DFT results

We ran HSE06 on InAl2B2As5 in Cm and found that its calculated largest energy gap near the Fermi level is 0.214 eV and its calculated electronic gap between occupied and empty levels is 0.214 eV.
When CrInSr3O6 in R-3c is calculated with TM (remark: not the ground state), the calculated largest energy gap near the Fermi level is 1.353 eV and the calculated electronic gap between occupied and empty levels is 1.353 eV.
When a P_As center in TeAsI in C2/m (1 out of 12) is calculated with HSE06+D3(BJ), the calculated largest energy gap near the Fermi level is 0.924 eV and the calculated electronic gap between occupied and empty levels is 0.924 eV.
We ran HSE06 on Cd12SrC13N26 in R-3 and found that its calculated largest energy gap near the Fermi level is 3.691 eV and its calculated electronic gap between occupied and empty levels is 3.691 eV.
When an Au_Mg center in magnesium fluorotitanate in R-3 (1 out of 4) is calculated with r2SCAN, the calculated largest energy gap near the Fermi level is 1.921 eV and the calculated electronic gap between occupied and empty levels is 0.000 eV.
When a Br_Se center in LaRbSe2 in R-3m (with 3.12% bromine) is calculated with HSE06, the calculated largest energy gap near the Fermi level is 2.976 eV and the calculated electronic gap between occupied and empty levels is 0.000 eV.
When a Cl_Br center in BaHOBr in Pnma (1 out of 8) is calculated with HSE06, the calculated largest energy gap near the Fermi level is 5.743 eV and the calculated electronic gap between occupied and empty levels is 5.743 eV.
When Cd5PbS6 in Pm is calculated with LDA, the calculated largest energy gap near the Fermi level is 1.133 eV and the calculated electronic gap between occupied and empty levels is 1.133 eV.
When a Cr_Al center in double perovskite strontium aluminum niobate (1 out of 4) is calculated with DD-r2SCANH, the calculated largest energy gap near the Fermi level is 5.033 eV, the calculated electronic gap between occupied and empty levels is 5.033 eV, the total magnetization of the cell is 3 Bohr magnetons and the maximum atom-resolved spin moment is 2.540 Bohr magnetons.
We ran r2SCAN on a V_Au^0 center in AlAuS2 in P42/m (32 atoms per supercell) and found that its calculated largest energy gap near the Fermi level is 3.441 eV and its calculated electronic gap between occupied and empty levels is 0.000 eV.
We ran DD-r2SCANH on a Sn_Si center in bridgmanite (magnesium metasilicate) in Pnma (with 12.5% tin) and found that its calculated largest energy gap near the Fermi level is 8.908 eV and its calculated electronic gap between occupied and empty levels is 8.908 eV. When undoped MgSiO3 (enstatite, Pbca) is measured, the band gap is 8.8 eV (300 K, normal-incidence specular reflectance).
When gamma-H4NI is calculated with HSE06+D3, the calculated largest energy gap near the Fermi level is 4.811 eV and the calculated electronic gap between occupied and empty levels is 4.811 eV.